{"compound": "clean m-HfO2(001)", "system": "surface Hf atom (bonded to 5 O, and to 2 F of the adsorbate; 1.2 Å below the adsorbate-free surface's top heavy atom) beside reacted WF6 (split into F5OW (with O from the slab, on Hf) and F (on Hf)), coverage 0.95 per nm²", "method": "r2SCAN ΔSCF on r2SCAN+rVV10 geometries", "remark": "its lab check passed, but had no case like this; the surface is metastable, as it has a lower form; other products may be lower; less sure for a transition metal in a compound", "Hf 4f7/2 core-level shift with respect to the substrate line [eV]": 0.49, "initial-state component of the Hf 4f7/2 binding energy shift with respect to the substrate line [eV]": 0.27, "final-state term of ΔE_B(Hf 4f7/2) relative to the substrate peak [eV]": 0.22}